* amorphous SiO2 surface with an OH density of 4.1 nm⁻², SiH3Cl adsorbed, 1.45 nm² cell: transition-state theory on optB88-vdW//r²SCAN+rVV10 (remark: not checked against measurements; one patch of a glass that a learned potential made; the slab has a lower form) Arrhenius activation energy of molecular desorption at 250 °C 0.56 eV, lg(k_des/s⁻¹), molecular desorption, T = 150 °C 8.5, lg(k_des/s⁻¹), molecular desorption, T = 250 °C 9.8, lg(k_des/s⁻¹), molecular desorption, T = 350 °C 10.6, lg(k_des/s⁻¹), molecular desorption, T = 450 °C 11.2